First-principles data

- Ga₄AlAs₃Sb₂ [Imm2, No. 44]: PBEsol E_f -0.23 eV per atom
- V2Pd3Pt3 [Pmmm]: PBEsol E_f -0.39 eV per atom
- TiW₂NbCo₈ [P3m1, No. 156]: r²SCAN E_f -0.04 eV per atom
- B2 iron monosilicide: revTPSS E_f -0.65 eV per atom; vs experimental value: FeSi (FeSi type, P213): formation enthalpy = -19.2 kcal/mol
- Cd₃AlGa₂Bi₃Te₃ [Cm, No. 8], Cm-type order, 56% pairs of dissimilar atoms: r2SCAN+D4 E_f -0.25 eV per atom
- Mn2Ni2Au [P4/mbm]: SevenNet-l3i5 (machine-learned potential) (remark: doubtful: it relaxed to a cell whose proportions differ from the given one's by over 8%) E_f -0.02 eV per atom
- Zn₃FeS₄ [I4̄2m, No. 121]: r²SCAN E_f -0.83 eV per atom
- MgLa2Zn3 [P4/mmm]: rev-vdW-DF2 (remark: doubtful: it includes the strain energy of another functional's geometry) E_f -0.23 eV per atom
- MgHg₂S₃ [Cc, No. 9]: r2SCAN+D4 E_f -0.72 eV per atom
- Mg₄IrAuIn₂ [P6̄m2, No. 187]: r²SCAN E_f -0.38 eV per atom
- GaAl4N2As3 [I-4m2]: MACE-MPA-0 (machine-learned potential) (remark: doubtful: it relaxed to a cell whose proportions differ from the given one's by over 8%) E_f -0.47 eV per atom
- MnCo₃ [P4/mmm, No. 123]: LDA (remark: doubtful: it includes the strain energy of another functional's geometry) E_f 0.18 eV per atom